{"formula": "orthorhombic Fe3Pd(010) surface", "sg": "Cmmm", "case": "slab thickness = 8.4 Å", "xc": "WC", "net magnetic moment μ [μ_B/atom]": 2.2}
{"formula": "hexagonal TiGe(0001) surface", "sg": "P6_3/mmc", "case": "slab thickness = 7.6 Å", "xc": "DFT-PBE", "E_vac − E_CBM [eV]": 4.4}
{"formula": "trigonal Ga3Al3P2As4", "sg": "P3m1", "case": "substitutional magnesium on the aluminum site (Mg_Al) (next to 3 As and 1 P), dopant: Mg, 16.7%", "xc": "DFT-PBEsol", "cell length a [Å]": 3.936, "c-axis lattice parameter [Å]": 19.82, "average bond length at the dopant site (4 nearest neighbors) [Å]": 2.590, "ΔV_atom/V_atom [%]": 1.044}
{"formula": "TaNiAl2", "sg": "I-4m2", "case": "(100) surface, 9.4 Å film", "xc": "SevenNet-l3i5 (machine-learned potential)", "surface energy γ [J/m²]": 1.8}
{"formula": "orthorhombic W2S3Te", "sg": "Pmn2_1", "xc": "DFT (LDA)", "calculated energy band gap [eV]": 0.6}
{"formula": "tetragonal Ti2TaAl5", "sg": "P4/mmm", "case": "neutral tantalum vacancy defect (Vac_Ta), 32-atom supercell, referenced to the pure elements", "xc": "PET-OMAD-S (machine-learned potential)", "ΔEf [eV]": 1.3}
{"formula": "trigonal Cd3SSeTe", "sg": "P3m1", "case": "neutral cadmium self-interstitial (Cd_i), 36-atom supercell", "xc": "DFT-PBE", "maximum host-atom displacement [Å]": 0.163}
{"formula": "zinc-blende InSb", "sg": "F-43m", "case": "(110) surface, 9.2 Å film", "xc": "vdW-DF-C09", "E_vac − E_CBM [eV]": 3.8, "observed": "electron affinity = 4.59 eV (single crystal, (110) face, photoelectric threshold minus gap)"}
{"formula": "orthorhombic ZrPtSi(001) surface", "sg": "Pnma", "case": "slab thickness = 3.8 Å", "xc": "DFT (LDA)", "WF [eV]": 3.5}
{"formula": "cubic Li2RhGa", "sg": "F-43m", "xc": "DFT-r2SCAN", "D(E) averaged from about 0.2 eV below to about 0.2 eV above EF [states/eV per atom]": 0.310, "mean Fermi velocity ⟨vF⟩ [10⁵ m/s]": 8.246}
{"formula": "rhombohedral InBAsBi", "sg": "R3m", "xc": "PET-OMat-S (machine-learned potential)", "volume [Å³ per atom]": 25}
{"formula": "theta-Al2O3", "sg": "C2/m", "case": "(001) surface, 5.5 Å film", "xc": "PBEsol+D3", "E_vac − E_CBM [eV]": 3.8, "observed": "Al2O3 (phase not stated): electron affinity = 1.35 eV"}